Calculated properties

Calculations on In on Hf's site near the interface of amorphous HfO2 on amorphous InGa3Zn2O8 (0.4 Å into the amorphous HfO2 from interface 1, at a site bonded to 6 O) with TASK (remark: one site in one model; shallow levels aren't counted) yield a preferred charge state for a Fermi level at the valence band top of amorphous InGa3Zn2O8 of 1 e and a most stable charge state when EF lies at the CBM of a-InGa3Zn2O8 of -1 e.